Calculated properties

PBEsol run on PbTi2SiO8 (space group P3m1), at 4 GPa (remark: doubtful) finished: hole mass (harmonic mean over directions) = 2.515 m_e
optB86b-vdW run on HfO₆Ti₂ (space group P3̄m1) (remark: doubtful: it includes the strain energy of another functional's geometry) finished: formation energy = -3.26 eV per atom
PBE run on hexagonal MoP finished: lattice constant a = 3.243 Å, lattice constant c = 3.196 Å, density = 7.240 g/cm³, mean distance to the nearest neighbour = 2.462 Å, shortest distance from Mo to its first shell of neighbours = 2.462 Å, longest distance from Mo to its first shell of neighbours = 2.462 Å; vs measured: a = 3.23, c = 3.207 Å (WC type, hexagonal), density = 7.34 g/cm³
r2SCAN run on Ge₃Pb (space group P3m1) finished: formation energy = 0.20 eV per atom
PBE run on Hf₂O₈SiW (space group I4̄m2) finished: formation energy = -2.74 eV per atom
HSE06@PBE run on O₄SiZr (space group Cmmm) finished: computed band gap = 3.40 eV; vs measured: O4SiZr (amorphous): band gap = 6.0 eV
PBEsol run on HgS (space group P63mc), -1% biaxial strain in the (10-10) plane finished: energy relative to the unstrained cell = 1.173 meV/atom, mean in-plane stress, positive in tension = -0.727 GPa
PBE run on C₂Cr (space group P6/mmm), on the lattice of CrB2 finished: computed band gap = 0.00 eV
WC run on Fe5Pt2Ni3 (space group P4/mmm), +0.5% biaxial strain in the (001) plane finished: density of states within about 0.2 eV of the Fermi level = 0.733 states/eV per atom, spin polarisation near the Fermi level = -47.79 %, largest spin moment on one atom = 2.748 μB
revPBE run on Fe4RhCo3 (space group P4/mmm), at 9 GPa finished: magnetic moment = 2.16 μB per atom
LDA run on GeO₄Ti (space group P4̄2₁m), on the lattice of SnGeO4 finished: hole mass (harmonic mean over directions) = 1.806 m_e
SCAN run on HfZrO4 (space group Pc), +1.6% biaxial strain in the (001) plane finished: computed smallest direct gap = 4.555 eV
LDA run on CdCs₂O₆SSe (space group R3m), at 1.5 GPa (remark: doubtful) finished: hole mass (harmonic mean over directions) = 2.994 m_e
PBEsol run on MgCdSn2O6 (space group R3), at 2.5 GPa finished: electron effective mass = 0.23 electron masses
r2SCAN run on Ge₄SSe₂Te (space group Pm) finished: electron effective mass = 0.25 electron masses
SevenNet-0 (machine-learned potential) run on Fe₂MnNi₉ (space group P3̄m1), +1.5% biaxial strain in the (0001) plane, other dimensions held finished: energy relative to the unstrained cell = 6.541 meV/atom, mean in-plane stress, positive in tension = 6.042 GPa
rev-vdW-DF2 run on Mo₃Se₈W (space group Imm2) finished: volume = 20.5 Å³ per atom
LDA run on GaSbSeTe₂ (space group R3m) finished: density of states within about 0.2 eV of the Fermi level = 0.184 states/eV per atom
MACE-MPA-0 (machine-learned potential) run on AsCNaTi₂ (space group P4mm) finished: elastic constant C44 = 2.94 GPa
PBE+U run on BaO₆ScV₂ (space group P1̄) finished: lattice constant a = 5.459 Å, lattice constant b = 5.725 Å, lattice constant c = 7.884 Å
PBE run on AlAsGa₄PSb₃ (space group P1), P1 order with 60% unlike pairs finished: volume = 26.6 Å³ per atom
PBEsol run on CGe₃ (space group C2/m) finished: density of states within about 0.2 eV of the Fermi level = 0.060 states/eV per atom
PBEsol run on AsGa₃Sb₂ (space group I4̄m2), +2.4% uniaxial strain along [001] finished: mean transverse strain = -0.720 %
PBEsol run on N₂VZr (space group R3̄m), at 6 GPa finished: volume = 9.9 Å³ per atom
PBEsol run on Fe3Co3Pb2C2 (space group P-4m2) finished: density = 11.51 g/cm³, mean distance to the nearest neighbour = 2.076 Å, lattice constant a = 3.832 Å, lattice constant c = 7.688 Å
PBE run on Mg₂O₆ScV (space group Cc) finished: formation energy = -2.72 eV per atom
PBEsol run on MnNi₂O₄ (space group Fd3̄m) (remark: not the ground state) finished: density of states within about 0.4 eV of the Fermi level = 0.968 states/eV per atom, spin polarisation near the Fermi level = -5.59 %, largest spin moment on one atom = 0.301 μB
PBE+D3(BJ) run on Al₂SSe (space group P6̄m2) finished: elastic constant C13 = 9.65 GPa, elastic constant C33 = 37.76 GPa, elastic constant C44 = 8.94 GPa, Poisson's ratio (Hill average) = 0.249
PBE run on PbBi (space group P4/mmm), -2% biaxial strain in the (110) plane finished: density of states within about 0.2 eV of the Fermi level = 0.529 states/eV per atom, mean Fermi velocity = 10.67 10⁵ m/s, mean in-plane stress, positive in tension = -0.445 GPa
PBEsol run on AlNiZr (space group P6̄2m), -1.5% biaxial strain in the (0001) plane finished: strain normal to the (0001) plane = 2.690 %
r2SCAN run on N₂Pb₂Zn (space group I4/mmm), at 5 GPa finished: computed band gap = 0.00 eV
PBE run on L10 PtZn, +0.5% biaxial strain in the (001) plane (remark: without LO-TO splitting) finished: highest zone-center phonon = 191 cm⁻¹